First-principles data

rev-vdW-DF2 run on Al(CH3CH(CH2)CH3)(iPr-amd) adsorbed on Al/Ni-terminated NiAl(110), iPr-amd: N,N'-diisopropylacetamidinate finished: closest Al(ads)–Ni(surf) contact = 2.38 angstrom, shortest adsorbate-surface Al-Al bond length = 2.95 angstrom, closest N(ads)–Al(surf) contact = 2.18 angstrom, longest Al-C bond length in the adsorbate = 2.46 angstrom, longest C-C bond length in the adsorbate = 1.53 angstrom, longest Al-N bond length in the adsorbate = 2.04 angstrom